DFT-r2SCAN run on amorphous InGaZnO4 (cooled at 3 K/ps), In atom (bonded to 6 O; to 5 O without the defect; 3.48 Å from the defect) at interstitial H (charge -1; as H on metal; nearest metals Zn at 1.6 Å, Zn at 1.8 Å, Ga at 3.0 Å, Zn at 3.4 Å and Zn at 3.4 Å) (remark: such values missed their lab check, which had only other elements; a learned potential made the glass; usually not the lowest form at this charge; includes a lasting rearrangement of the glass) finished: ¹¹⁵In C_Q = 263 MHz, quadrupolar asymmetry parameter ηQ = 0.55
HSE06 on r2SCAN geometries run on amorphous oxide with a metal composition of In:Ga:Zn = 3:1:1, In atom (bonded to 5 O; to 6 O without the defect; 2.42 Å from the defect) at an O vacancy (charge 0; the missing O was bonded to 2 In and 2 Zn; nearest metals In at 1.8 Å, Zn at 2.0 Å, Zn at 2.1 Å, In at 2.4 Å and Zn at 3.2 Å) (remark: such values missed their lab check, which had only other elements; a learned potential made the glass) finished: ¹¹⁵In C_Q = 310 MHz